{"formula": "reaction Al(CH3CH(CH2)CH3)2* + Co(tmeda)Cl2* → Al(CH3CH(CH2)CH3)2Cl* + Co(tmeda)Cl* on Al/Co-terminated CoAl(110)", "case": "tmeda: tetramethylethylenediamine", "xc": "RPBE//rev-vdW-DF2", "remark": "may include the slab's own magnetism; close to its periodic image, so may depend on the cell's size; no saddle, as the path falls straight to the products; the top lies below the separated reactants or products", "energy of the proposed path's top above the separately adsorbed reactants [eV]": -0.03}
{"formula": "surface reaction AlF(ads) + H(ads) → Al(ads) + HF(ads) on Ir(111)", "xc": "rev-vdW-DF2", "remark": "this method missed its lab check; a lower minimum lies just before the saddle; no saddle was found on the path; the top lies below the separated reactants or products", "energy of the proposed path's top above the separately adsorbed reactants [eV]": 2.35}
{"formula": "the reaction ZnCl* + H* → Zn* + HCl* on Ni(111)", "xc": "RPBE//rev-vdW-DF2", "remark": "no saddle was found on the path; the top lies below the separated reactants or products", "energy of the proposed path's top above the separately adsorbed reactants [eV]": 1.56}
{"formula": "the reaction CH3C(C)OH* + O* → CH3C(C)O* + OH* on Ru(0001)", "xc": "r2SCAN+rVV10//rev-vdW-DF2", "remark": "the same calculation in rev-vdW-DF2 missed its lab check; no saddle was found on the path; the top lies below the separated reactants or products", "energy of the proposed path's top above the separately adsorbed reactants [eV]": 0.41}
{"formula": "HCl* + O* → OH* + Cl* on the mixed aluminum–rhodium-terminated (110) surface of RhAl", "xc": "RPBE//rev-vdW-DF2", "remark": "no saddle, as the path falls straight to the products; the top lies below the separated reactants or products", "energy of the proposed path's top above the separately adsorbed reactants [eV]": -0.09}
{"formula": "reaction MoBr* + H* → Mo* + HBr* on Mo/N-terminated β-Mo2N(001)", "xc": "RPBE//rev-vdW-DF2", "remark": "the program warned about an electronic state; probably too high; no saddle, and the path may rise further", "energy of the proposed path's top above the separately adsorbed reactants [eV]": 2.69}
{"formula": "the reaction ZrCl* + H* → Zr* + HCl* on Si-terminated ZrSi2(021) (axes c < a < b)", "xc": "optB88-vdW//rev-vdW-DF2", "remark": "the same calculation in rev-vdW-DF2 missed its lab check; probably too high; no saddle, and the path may rise further; the top lies below the separated reactants or products", "energy of the proposed path's top above the separately adsorbed reactants [eV]": 2.63}
{"formula": "the reaction HI* + O* → OH* + I* on Co(0001)", "xc": "RPBE//rev-vdW-DF2", "remark": "no saddle, as the path falls straight to the products", "energy of the proposed path's top above the separately adsorbed reactants [eV]": 0.08}
{"formula": "reaction SiH4* + Cl* → SiH3* + HCl* on Ru/Si-terminated CsCl-type RuSi(110)", "xc": "r2SCAN+rVV10//rev-vdW-DF2", "remark": "the same calculation in rev-vdW-DF2 missed its lab check; no saddle was found on the path; the top lies below the separated reactants or products", "energy of the proposed path's top above the separately adsorbed reactants [eV]": 0.71}
{"formula": "reaction TaBr* + H* → Ta* + HBr* on N-terminated ε-TaN(10-11)", "xc": "rev-vdW-DF2", "remark": "this method missed its lab check; a much lower path may exist; no saddle, and the path may rise further", "energy of the proposed path's top above the separately adsorbed reactants [eV]": 4.09}
{"formula": "conversion of adsorbed ScI3 and adsorbed hydrogen into adsorbed ScI2 and adsorbed HI on Al/Sc-terminated Al3Sc(111)", "xc": "r2SCAN+rVV10//rev-vdW-DF2", "remark": "the same calculation in rev-vdW-DF2 missed its lab check; no saddle, and the path may rise further; the top lies below the separated reactants or products", "energy of the proposed path's top above the separately adsorbed reactants [eV]": 2.41}
{"formula": "conversion of adsorbed BH3 and adsorbed chlorine into adsorbed BH2 and adsorbed HCl on Rh(211)", "xc": "r2SCAN+rVV10//rev-vdW-DF2", "remark": "the same calculation in rev-vdW-DF2 missed its lab check; probably too high; no saddle, and the path may rise further; the slab's lower magnetic state isn't used; a reactant or product has no intact minimum", "energy of the proposed path's top above the separately adsorbed reactants [eV]": 1.83}
{"formula": "the reaction TiI* + H* → Ti* + HI* on N/Ti-terminated TiN(100)", "xc": "rev-vdW-DF2", "remark": "this method missed its lab check; no saddle, and the path may rise further; the top lies below the separated reactants or products", "energy of the proposed path's top above the separately adsorbed reactants [eV]": 1.85}
{"formula": "surface reaction H2O(ads) + O(ads) → 2 OH(ads) on Mo(321)", "xc": "optB88-vdW//rev-vdW-DF2", "remark": "the same calculation in rev-vdW-DF2 missed its lab check; no saddle, as the path falls straight to the products; the top lies below the separated reactants or products", "energy of the proposed path's top above the separately adsorbed reactants [eV]": -0.05}
{"formula": "conversion of adsorbed WO2Cl2 and adsorbed hydrogen into adsorbed WO2Cl and adsorbed HCl on W(110)", "xc": "RPBE//rev-vdW-DF2", "remark": "a pose with a barely broken bond is lower; probably too high; no saddle, and the path may rise further", "energy of the proposed path's top above the separately adsorbed reactants [eV]": 1.85}
{"formula": "adsorbed NH3 + adsorbed O → adsorbed NH2 + adsorbed OH on Si-terminated NiSi2(111)", "xc": "RPBE//rev-vdW-DF2", "remark": "no saddle, as the path falls straight to the products; the top lies below the separated reactants or products", "energy of the proposed path's top above the separately adsorbed reactants [eV]": -0.59}
{"formula": "the reaction HBr* + O* → OH* + Br* on Si-terminated Mo3Si(110)", "xc": "r2SCAN+rVV10//rev-vdW-DF2", "remark": "the same calculation in rev-vdW-DF2 missed its lab check; no saddle was found on the path; the top lies below the separated reactants or products", "energy of the proposed path's top above the separately adsorbed reactants [eV]": -0.12}
{"formula": "AlH(CH3)2Cl* + TiCl3* ⟶ Al(CH3)2Cl* + TiHCl3* step at the Al-terminated γ-TiAl (110) slab", "xc": "optB88-vdW//rev-vdW-DF2", "remark": "the same calculation in rev-vdW-DF2 missed its lab check; a bond is so stretched that an adsorbate may be little more than its pieces; the barrier may be far too high, as the path may not begin at the reactant's lowest pose; the path may not begin at the reactant's pose; no saddle, as the path falls straight to the products", "energy of the proposed path's top above the separately adsorbed reactants [eV]": 0.42}
{"formula": "conversion of adsorbed CH3C(O)O and adsorbed oxygen into adsorbed CH2C(O)O and adsorbed OH on Cu(111)", "xc": "rev-vdW-DF2", "remark": "this method missed its lab check; no saddle was found on the path", "energy of the proposed path's top above the separately adsorbed reactants [eV]": 1.06}
{"formula": "reaction of CoH* with H* forming Co* and H2* on Co/Si-terminated CoSi(100)", "xc": "rev-vdW-DF2", "remark": "this method missed its lab check; no saddle was found on the path", "energy of the proposed path's top above the separately adsorbed reactants [eV]": 0.35}
{"formula": "reaction of adsorbed MoCl with adsorbed H to give adsorbed Mo and adsorbed HCl on the Si-terminated (112) surface of tetragonal MoSi2", "xc": "optB88-vdW//rev-vdW-DF2", "remark": "the same calculation in rev-vdW-DF2 missed its lab check; no saddle was found on the path; the top lies below the separated reactants or products", "energy of the proposed path's top above the separately adsorbed reactants [eV]": 2.41}
{"formula": "SiI* + H* → HI* + Si* on the Si-terminated IrSi(011) surface (b < a < c)", "xc": "r2SCAN+rVV10//rev-vdW-DF2", "remark": "the same calculation in rev-vdW-DF2 missed its lab check; an adsorbate has partly split; no saddle, and the path may rise further; the top lies below the separated reactants or products", "energy of the proposed path's top above the separately adsorbed reactants [eV]": 1.30}
{"formula": "AlH3Br* + TiBr3* → TiHBr3* + AlH2Br* step on the (110) surface of Al3Ti with Al termination", "xc": "rev-vdW-DF2", "remark": "this method missed its lab check; the program warned about an electronic state; no saddle was found on the path", "energy of the proposed path's top above the separately adsorbed reactants [eV]": 0.21}
{"formula": "Al(C2H5)2* + RuCl2(CO)3* → Al(C2H5)2Cl* + RuCl(CO)3* step on the (100) surface of RuAl with Al termination", "xc": "rev-vdW-DF2", "remark": "this method missed its lab check; close to its periodic image, so may depend on the cell's size; no saddle, as the path falls straight to the products", "energy of the proposed path's top above the separately adsorbed reactants [eV]": 0.36}
{"formula": "conversion of NH3* + O* into NH2* + OH* on the Si-terminated PtSi(011) slab (bulk cell with b < a < c)", "xc": "optB88-vdW//rev-vdW-DF2", "remark": "the same calculation in rev-vdW-DF2 missed its lab check; the surface itself rearranges; no saddle, as the path falls straight to the products; the top lies below the separated reactants or products", "energy of the proposed path's top above the separately adsorbed reactants [eV]": -0.28}
{"formula": "formation of TiI3* and HI* from TiI4* and H* on the silicon-terminated TiSi(210) surface (indexed with b < c < a)", "xc": "RPBE//rev-vdW-DF2", "remark": "probably too high; no saddle, and the path may rise further", "energy of the proposed path's top above the separately adsorbed reactants [eV]": 1.69}
{"formula": "reaction AlH(CH3)2* + CuCl* → AlH(CH3)2Cl* + Cu* on the Al-terminated θ-CuAl2(001) surface", "xc": "r2SCAN+rVV10//rev-vdW-DF2", "remark": "the same calculation in rev-vdW-DF2 missed its lab check; no saddle, as the path falls straight to the products", "energy of the proposed path's top above the separately adsorbed reactants [eV]": 0.12}
{"formula": "adsorbed TaI2 + adsorbed H → adsorbed TaI + adsorbed HI on Al-terminated Al3Ta(110)", "xc": "optB88-vdW//rev-vdW-DF2", "remark": "the same calculation in rev-vdW-DF2 missed its lab check; no saddle, and the path may rise further", "energy of the proposed path's top above the separately adsorbed reactants [eV]": 2.01}